We ran LAK + Boltzmann transport with a constant mean free path on the palladium zinc selenide Pd5ZnSe (P4/mmm, #123) (DFT-r2SCAN optimised crystal structure) (remark: not checked against measurements) and found that its three-axis average of the transverse orbital MR at a field-mean free path product of 100 T nm is 2.5 %, its three-axis average of the transverse orbital MR at a field-mean free path product of 1000 T nm is 55 %, its longitudinal Lorentz-force magnetoresistance Δρ/ρ0 (three-axis mean, B × mean free path = 100 T nm) is 0.81 % and its longitudinal Lorentz-force magnetoresistance Δρ/ρ0 (three-axis mean, B × mean free path = 1000 T nm) is 17 %.
We ran r2SCAN+rVV10 on a C atom (bonded to 2 H and 2 C; C-C 1.51 to 1.53 Å) of intact adsorbed BuOH on amorphous SiO2 after drying, with 1.4 free OH/nm² and exposed, strained Si centers (at a coverage of 0.69/nm²) (remark: one small patch, and a learned potential made the glass; the surface is metastable, as it has a lower form) and found that its C-H bond distance is 1.10 Å and its vertical distance above the highest heavy atom of the adsorbate-free surface is 1.0 Å.
We ran ωB97M-V//ωB97X-D3(BJ) on the gas-phase dissociative ionization e⁻ + 2-C4F8 → CF3CFCCF3⁺ (rearranged) + F + 2 e⁻ (parent molecule: (E)-octafluoro-2-butene) and found that its reaction threshold energy from thermochemistry at 0 K is 13.21 eV.
When a Zn atom (bonded to 4 O; 2.82 Å from the defect) at interstitial H (charge +1; as a hydroxyl; nearest metals Zn at 2.5 Å, In at 2.7 Å, Zn at 2.7 Å, In at 2.8 Å and Zn at 2.8 Å) in a-InGaZnO (In:Ga:Zn = 3:1:1) is calculated with HSE06 on r2SCAN geometries (remark: such values missed their lab check; a learned potential made the glass; the sign means little, as η is near 1), the C_Q(⁶⁷Zn) is -28.1 MHz.
We ran r2SCAN+rVV10 on layered hexagonal (held flat) Al0.67Sc0.33N with Ga on 16.7% of the cation sites (stress-free, one quasi-random Al24Sc16Ga8N48 cell) and found that its cell volume per cation is 22.19 Å3 and its lattice parameter ratio c/a is 1.265.
When randomly distributed substitutional Mo on Si sites in molybdenum silicide Mo5Si3 (I4/mcm, #140) (17% of Si sites, equivalent to 6.2 per 100 total lattice sites) is calculated with LDA on PBEsol geometries, the DOS at EF is 0.66 states/(eV atom).
We ran r2SCAN+rVV10 on the reaction IrCl2(PMe3)* + PMe3(g) → IrCl2(PMe3)2* at the added Ir atom (originally bonded to 3 Ir) on Ir(111) slab with an adatom (1.59 nm² surface cell) (remark: not checked against measurements; a state may be metastable) and found that its reaction energy of ligand uptake is -2.33 eV.
When a Ga atom (neighbours O at 1.82, 1.83 and 1.90 Å; H at 1.63 Å; nearest metal In at 3.04 Å; 1.63 Å from the defect) at an O vacancy holding one H (charge 0; as H on metal; the missing O was bonded to 2 In and 1 Ga; nearest metals In at 1.7 Å, In at 2.0 Å, Ga at 2.2 Å, Zn at 3.4 Å and Zn at 3.5 Å) in a-InGaZnO (In:Ga:Zn = 1:3:2) is calculated with LAK on r2SCAN geometries (remark: not checked against measurements; a learned potential made the glass; the isotropic part lacks core polarization; this form is never the stable one in HSE06), the Fermi contact term of the ⁶⁹Ga nucleus is 153 MHz, the smallest-magnitude principal value of the ⁶⁹Ga hyperfine tensor is 138 MHz, the principal ⁶⁹Ga hyperfine coupling constant of intermediate magnitude is 139 MHz and the principal value of A(⁶⁹Ga) with the largest magnitude is 182 MHz.
We ran scalar-relativistic r2SCAN on an isolated pair of neutral Cd and Sb atoms (lowest electronic state found, spin-unrestricted) and found that its net number of unpaired spins at a separation of 1.5 Å is 1, its net number of unpaired spins at a separation of 1.6 Å is 1, its net number of unpaired spins at a separation of 1.8 Å is 1, its net number of unpaired spins at a separation of 2 Å is 1, its net number of unpaired spins at a separation of 2.2 Å is 1 and its net number of unpaired spins at a separation of 2.4 Å is 1.
When Cl on O's site next to Si on Al's site in α-Al2O3 (R-3c) (charge 0) is calculated with r2SCAN, the QTAIM charge of a single Al atom 3.2 Å away from the defect centre is 2.51 e, the QTAIM charge of a single O atom 3.4 Å away from the defect centre is -1.68 e, the QTAIM charge of a single Al atom 3.5 Å away from the defect centre is 2.49 e, the QTAIM charge of a single Al atom 3.7 Å away from the defect centre is 2.46 e, the average Bader charge of 2 O atoms 3.7 Å from the defect center is -1.68 e and the QTAIM charge of a single O atom 3.9 Å away from the defect centre is -1.68 e.
When nitrogen at the oxygen position (NO) in baddeleyite-type HfO2 (defect charge -1, O site with CN = 4, C1 point symmetry) is calculated with r2SCAN, the average distance between the defect N atom and 4 neighboring Hf atoms is 2.136 Å and the net spin magnetic moment is 0 μ_B.
We ran B3LYP-D4/C-PCM on the first transition state in the aqueous cleavage of the Si-Si bond of SiH2(OH)-SiH2SiH3 (a cluster model of silicon) by OH⁻ (3 further explicit waters, etchant at 1 mol/L, associative path; at this point: Si-O forms) and found that its length of the Si–Si bond to the leaving group is 2.340 Å, its absolute value of the imaginary frequency is 84 cm-1, its incipient Si–O bond length is 2.582 Å and its angle between the incoming and leaving groups at the reaction center is 78 °.